First-principles data

an As_2O≡Ga• centre near the interface of Al$_{2}$O$_{3}$ on Ga-terminated GaAs(001) (0.8 Å into the GaAs from interface 1, the upper cation-terminated (001) face of GaAs against Al2O3, total charge 0, reaction: among the atoms of Ga-H + HF, a step that breaks Ga-H, Al-O, Al-O, O-Al and F-H and forms Ga-O, O-Al, O-Al, Al-F, Al-F, Al-O, Al-O and H-H) was studied in r2SCAN meta-GGA (remark: one path at one site in one model; a more direct path may be much lower; the start is hardly a minimum; not checked against measurements), where its forward barrier equals 0.01 eV.

Within r²SCAN+rVV10, a Ge-centred dangling bond with Si₂Ge back-bonds near the SiO$_{2}$/Si$_{0.75}$Ge$_{0.25}$(001) interface with Si$_{0.75}$Ge$_{0.25}$ at its own relaxed lattice constant (1.4 Å into the Si0.75Ge0.25 from interface 1, total charge 0, reaction: Ge• + H2O → Ge-OH + H) (remark: one path at one site in one model; the released atom ends up bonded, not free; more than one step, with one saddle converged; not checked against measurements) is found to have a forward barrier of 1.63 eV.

Within r2SCAN meta-GGA, an In dangling bond with two As and two O back-bonds close to the interface between Al$_{2}$O$_{3}$ and the In-terminated InAs(001) surface (1.0 Å into the InAs from interface 1, the upper cation-terminated (001) face of InAs against Al2O3, total charge +1, reaction: In-H + H in a bond of the channel → bare In + H2) (remark: one path at one site in one model; the bonds that change differ from those named; may include a change elsewhere in the stack; not checked against measurements) is found to have a forward barrier of 0.58 eV, a reverse barrier of 1.60 eV and a reaction energy (final less initial state) of -1.01 eV.

Within HSE06 hybrid DFT, a non-defective Si-O bond near the interface of a HfO$_{2}$/SiO$_{2}$ bilayer on Si(110) (1.0 Å into the amorphous SiO2 from interface 1, the upper (110) face of Si against SiO2, total charge 0, reaction: among the atoms of Si-O + HF, a step that breaks O-H and F-H and forms O-H, Si-F, O-Hf and Si-F) (remark: one path at one site in one model; a more direct path may be much lower; an end point may not be fully relaxed; not checked against measurements) is found to have a forward barrier of 0.91 eV and a reverse barrier of 0.42 eV.

Within HSE06 hybrid DFT, oxygen vacancy near the a-Al$_{2}$O$_{3}$/a-SiO$_{2}$ interface (0.9 Å into the amorphous SiO2 from interface 1, total charge +1, reaction: Si-H-Si → Si-Si + H on a nearby anion) (remark: one path at one site in one model; not checked against measurements) is found to have a forward barrier of 1.23 eV, a reverse barrier of 1.20 eV and a reaction energy (final less initial state) of 0.03 eV.

Within HSE06 hybrid DFT, a regular Si-O bond near the interface of amorphous-SiO$_{2}$-supported orthorhombic Hf$_{0.5}$Zr$_{0.5}$O$_{2}$(100) (0.6 Å into the amorphous SiO2 from interface 1, total charge 0, reaction: Si-O + HCl → Si-Cl + H-O) (remark: one path at one site in one model; not checked against measurements) is found to have a forward barrier of 3.04 eV, a reverse barrier of 2.05 eV and a reaction energy (final less initial state) of 0.99 eV.

an N vacancy near the interface of Al$_{0.25}$Ga$_{0.75}$N strained in-plane to the GaN(0001) lattice (1.0 Å into the Al0.25Ga0.75N from interface 1, the Ga face, (0001), of GaN against Al0.25Ga0.75N, total charge +1, reaction: the N vacancy + H2 → 2 H on its cations) was studied in HSE06 hybrid DFT (remark: one path at one site in one model; not checked against measurements), where its forward barrier equals 0.18 eV, its reverse barrier equals 1.94 eV and its reaction energy (final less initial state) equals -1.77 eV.

an O vacancy near the interface of a SiO$_{2}$ layer on the polar faces of GaN (1.2 Å into the amorphous SiO2 from interface 1, the Ga face, (0001), of GaN against SiO2, total charge +2, reaction: H in the O vacancy + H on a nearby anion → the vacancy + H2) was studied in r2SCAN meta-GGA (remark: one path at one site in one model; an end point may not be fully relaxed; not checked against measurements), where its forward barrier equals 0.48 eV, its reverse barrier equals 0.68 eV and its reaction energy (final less initial state) equals -0.19 eV.

Within RPBE, near-interface O vacancy in SiO$_{2}$/Si(110) (5.0 Å into the amorphous SiO2 from interface 1, total charge 0, reaction: Si-Si + H2 → Si-H + H-Si) (remark: one path at one site in one model; not checked against measurements) is found to have a forward barrier of 1.99 eV, a reverse barrier of 2.33 eV and a reaction energy (final less initial state) of -0.34 eV.

an N dangling bond (backed by three Ga) near the interface of Al2SiO5 on GaN(0001) (1.0 Å into the GaN from interface 2, the N face, (000-1), of GaN against Al2SiO5, total charge 0, reaction: N-H → bare N + H on a nearby anion) was studied in HISS (remark: one path at one site in one model; not checked against measurements), where its forward barrier equals 1.93 eV.

Within HSE06 hybrid DFT, nitrogen vacancy near the a-Al$_{2}$O$_{3}$/a-Si$_{3}$N$_{4}$ interface (0.3 Å into the amorphous Si3N4 from interface 1, total charge +1, reaction: among the atoms of the N vacancy + H2, a step that breaks Si-Si, Al-O, Al-O and H-H and forms Si-H, Si-H, Al-O and Al-H) (remark: one path at one site in one model; a more direct path may be much lower; not checked against measurements) is found to have a forward barrier of 0.74 eV and a reverse barrier of 1.22 eV.

a Si dangling bond back-bonded to two C and one O near the SiO$_{2}$/3C-SiC(001) interface (0.8 Å into the 3C-SiC from interface 2, total charge 0, reaction: Si• + H2 → Si-H + H) was studied in RPBE (remark: one path at one site in one model; the same calculation in HSE06 missed its lab check), where its forward barrier equals 1.57 eV, its reverse barrier equals 0.12 eV and its reaction energy (final less initial state) equals 1.45 eV.

near-interface O vacancy in GeO$_{2}$/Ge(001) (1.9 Å into the amorphous GeO2 from interface 1, total charge +1, reaction: Ge-H-Ge → Ge-Ge + H on a nearby anion) was studied in r2SCAN meta-GGA (remark: one path at one site in one model; not checked against measurements), where its forward barrier equals 1.58 eV.

Within HSE06 hybrid DFT, a Ge2O≡Si• center near the interface of HfO$_{2}$/SiO$_{2}$ with Si$_{0.75}$Ge$_{0.25}$(001) coherently strained to Si (0.4 Å into the Si0.75Ge0.25 from interface 4, the lower (001) face of Si0.75Ge0.25 against SiO2, total charge 0, reaction: Si• + HF → Si-F + H) (remark: one path at one site in one model; the molecule starts bonded to another atom; the released atom ends up bonded, not free; an end point may not be fully relaxed; more than one step, with one saddle converged; the path dips below its start; not checked against measurements) is found to have a forward barrier of 1.50 eV.

Within HSE06 hybrid DFT, the •Ge≡Ge3 defect near the Al$_{2}$O$_{3}$/Ge(001) interface (0.7 Å into the Ge from interface 1, the upper (001) face of Ge against Al2O3, total charge 0, reaction: Ge• + NH3 → Ge-NH2 + H) (remark: one path at one site in one model; the bonds that change differ from those named; the released atom ends up bonded, not free; a carrier stays in the bands, so the reacting atoms have another charge; not checked against measurements) is found to have a forward barrier of 1.31 eV, a reverse barrier of 1.68 eV and a reaction energy (final less initial state) of -0.37 eV.

Within r2SCAN meta-GGA, an intact Si–Si bond near the interface between SiO$_{2}$ and relaxed Si$_{0.5}$Ge$_{0.5}$(001) (0.7 Å into the Si0.5Ge0.5 from interface 2, total charge 0, reaction: Si-Si + H2O → Si-OH + H-Si) (remark: one path at one site in one model; not checked against measurements) is found to have a forward barrier of 1.75 eV, a reverse barrier of 1.55 eV and a reaction energy (final less initial state) of 0.20 eV.

Within HISS, a regular O atom near the interface of amorphous SiO2 on β-Ga2O3(-201) (0.4 Å into the amorphous SiO2 from interface 1, total charge +1, reaction: O-H → H on another O, sought towards the channel's middle) (remark: one path at one site in one model; the reactants have a lower arrangement; not checked against measurements) is found to have a forward barrier of 1.21 eV and a reaction energy (final less initial state) of 0.68 eV.

a vacant O site near the amorphous Al$_{2}$O$_{3}$/monolayer WSe$_{2}$ interface (5.8 Å into the amorphous Al2O3 from interface 1, total charge +1, reaction: H in the O vacancy → the vacancy + H on a nearby anion) was studied in HISS (remark: one path at one site in one model; not checked against measurements), where its forward barrier equals 3.01 eV, its reverse barrier equals 0.16 eV and its reaction energy (final less initial state) equals 2.85 eV.

Within HSE06 hybrid DFT, an unsaturated bond on a Ga atom bonded to three N atoms, close to the interface of SiO$_{2}$ on the polar faces of Al$_{0.25}$Ga$_{0.75}$N (0.6 Å into the Al0.25Ga0.75N from interface 1, the metal face, (0001), of Al0.25Ga0.75N against SiO2, total charge 0, reaction: among the atoms of Ga-H + HF, a step that breaks Ga-H and F-H and forms Al-F and H-H) (remark: one path at one site in one model; a more direct path may be much lower; an end point may not be fully relaxed; the path dips below its start; not checked against measurements) is found to have a forward barrier of 0.12 eV.

V_O near the amorphous-Al$_{2}$O$_{3}$/SnO(001) interface (6.0 Å into the amorphous Al2O3 from interface 1, total charge +1, reaction: H in the O vacancy → the vacancy + H on a nearby anion) was studied in HISS (remark: one path at one site in one model; not checked against measurements), where its forward barrier equals 2.88 eV, its reverse barrier equals 0.35 eV and its reaction energy (final less initial state) equals 2.53 eV.